Formula  Space group  Case  Method  Remark  Result
amorphous InGaZnO4 with 6.9 OH/nm²  -  band of the O-H stretch of OH bonded to Ga (one mode per cell) at the reacting site before the step O-SiH3* + H2O → O-SiH2(OH)* + H2 (earlier: SiH3(NiPr2) binds at O-H and loses NiPr2 as HNiPr2), 1.2 nm² per periodic cell  r2SCAN+rVV10  such values missed their lab check in r2SCAN+rVV10; one small patch, and a learned potential made the glass  harmonic frequency 3804 1/cm; anharmonic wavenumber ν̃_anh (Morse approximation) 3619 1/cm; harmonic vibrational frequency upon H-to-D isotopic substitution 2769 1/cm
α-cristobalite SiO2(101) surface with 4.9 single silanol groups per nm²  -  band of the O-H stretch of OH bonded to Si (one mode per cell) at the reacting site before the step O-SiMe3* + Si2Cl6 → O-Si(SiCl3)Cl2* + SiMe3Cl (earlier: SiMe3(NMe2) binds at O-H and loses NMe2 as HNMe2; SiCl3 = trichlorosilyl), 1.6 nm² per periodic cell  rev-vdW-DF2  such values missed their lab check in r2SCAN+rVV10  harmonic frequency 3653 1/cm
NH2/H-terminated AlN(10-10) (one NH2 on each surface Al, one H on each surface N)  -  band of the wag of NH2 bonded to Al (mixed with the rock of NH2 bonded to Al; the higher in wavenumber of 2 such; one mode per cell) at the reacting site after the step N-H* + HfCl4 → N-HfCl3* + HCl, 0.9 nm² per periodic cell  r2SCAN+rVV10  noisy force constants; the product may have lower forms  harmonic frequency 665 1/cm
zinc-blende GaP  F-43m  pair made of a Ga vacancy and a Si-for-Ga substitution, charge 0, Cs symmetry, local vibrational mode: the highest of 4, mainly a stretch of P-Si  PBEsol at r2SCAN's lattice  the ground state's spin is unsure  ω_harm (64-site cell, 1 k-point) 459 1/cm
wurtzite GaN  -  pair made of a F interstitial defect and a Be-for-Ga substitution, charge 0, C1 symmetry, local vibrational mode: the 4th highest of 5, in a phonon gap  r²SCAN  its lab check passed, but had no case like this  harmonic vibrational frequency 460 1/cm
bromellite (BeO)  -  pair made of a H interstitial defect and a Be vacancy, charge -1, Cs symmetry, local vibrational mode: the 2nd highest of 3, a bend or wag of H across its bond to O  RPBE at r2SCAN's lattice  may lie within the host's longitudinal optical band  harmonic vibrational frequency 1096 1/cm
Si(110) covered with hydrogen except at the reacting site  -  band of the bend of SiH bonded to three Si (the higher in wavenumber of 2 such; 2 modes per cell) at the reacting site after the step Ge2H6(g) → GeH3* + GeH3* (at two bonded surface atoms (bare Ge and bare Ge)), 1.3 nm² per periodic cell  rev-vdW-DF2  the product may have lower forms  intensity-weighted band centre (harmonic) 630 1/cm
cubic Y2O3  -  pair made of an O vacancy and a Si-for-Y substitution, charge +3, C1 symmetry, local vibrational mode: the 3rd highest of 4, mainly a stretch of O-Si  r²SCAN  its lab check passed, but had no case like this  harmonic vibrational frequency 769 1/cm; harmonic wavenumber for ²⁸Si → ³⁰Si isotopic substitution at the Si atom of the defect 762 1/cm; harmonic vibrational frequency with ¹⁸O substituted for ¹⁶O at an O site 1.69 Å from the defect Si atom 739 1/cm
rock-salt MgO  -  pair made of a F-for-O substitution and a B-for-Mg substitution, charge 0, Cs symmetry, local vibrational mode: the 2nd highest of 2, an asymmetric O-B-O stretch  r²SCAN  its lab check passed, but had no case like this  harmonic vibrational frequency 831 1/cm; harmonic LVM frequency for ¹⁰B instead of ¹¹B at the defect B site 852 1/cm
zinc-blende GaAs  -  pair made of a Si-for-Ga substitution and a Cu-for-Ga substitution, charge -1, Cs symmetry, local vibrational mode: the 2nd highest of 3  r²SCAN  -  harmonic vibrational frequency 363 1/cm; ω_harm (64-site cell, 1 k-point) 364 1/cm; harmonic wavenumber for ²⁸Si → ³⁰Si isotopic substitution at the Si atom of the defect 353 1/cm
bare Ru(0001) surface  -  band of the Zn-C stretch of CH2 bonded to C and Zn (one mode per cell) at the reacting site after the step ZnEt2 → ZnEt* + Et*, 1.0 nm² per periodic cell  r2SCAN+rVV10  such values missed their lab check in r2SCAN+rVV10; the product may have lower forms  harmonic frequency 516 1/cm; harmonic vibrational frequency upon H-to-D isotopic substitution 472 1/cm
bare Ir(111) surface  -  band of the twist of CH2 bonded to C and Ir (mixed with the wag of CH2 bonded to C and Ir; wag of CH2 bonded to two C; one mode per cell) at the reacting site after the step Ru(EtCp)2 → C14H17Ru* + H* (Ru(EtCp)2 dissociates at a C-H bond of an ethyl's CH3), 1.0 nm² per periodic cell  r2SCAN+rVV10  such values missed their lab check in r2SCAN+rVV10; the product may have lower forms  harmonic frequency 1129 1/cm
bare Mo(110) surface  -  band of the symmetric stretch of H bonded to B and Mo (mixed with the antisymmetric stretch of H bonded to B and Mo; the 2nd highest in wavenumber of 3 such; one mode per cell) at the reacting site after the step BH3 → BH2* + H*, 1.1 nm² per periodic cell  PBEsol  such values missed their lab check in r2SCAN+rVV10; the product may have lower forms  harmonic frequency 2133 1/cm
hexagonal La2O3  -  pair made of a Si-for-La substitution and a Hf-for-La substitution, charge +2, at a 4-fold site of O, C1 but nearly Cs symmetry, local vibrational mode: the highest of 4 found about its light atoms, mainly a stretch of O-Si  PBEsol at r2SCAN's lattice  its lab check passed, but had no case like this  harmonic vibrational frequency 853 1/cm
cubic Sc2O3  -  pair made of a N-for-O substitution and a N-for-O substitution, charge +3, C1 symmetry, local vibrational mode: the only one, mainly a stretch of N-N  RPBE at r2SCAN's lattice  its lab check passed, but had no case like this  harmonic vibrational frequency 1834 1/cm
NH2/NH-terminated β-Si3N4(0001) (6.0 NH2 nm⁻², 6.0 NH nm⁻²)  -  band of the rock of NH2 bonded to Si (the lower in wavenumber of 2 such; one mode per cell) at the reacting site after the step Ru(chd)(CO)3 → Ru(chd)(CO)2* + CO (chd = 1,3-cyclohexadiene), 1.5 nm² per periodic cell  rev-vdW-DF2  such values missed their lab check in r2SCAN+rVV10; the product may have lower forms  harmonic frequency 822 1/cm